Simulation summary

With DD-RSH-CAM, we obtain for a substitutional La impurity at the Ba site (LaBa) in BaAg2SnSe4 [I222] a trap level E_t − E_v (-/+) of 1.12 eV and a trap depth E_c − E_t (-/+) of 0.17 eV.
Calculations on interstitial O (O_i) in delafossite AgAlO2 [R-3m] with HSE06 (remark: further charges may be stable) yield a trap level E_t − E_v (2-/0) of 2.42 eV and a trap depth E_c − E_t (2-/0) of 0.38 eV.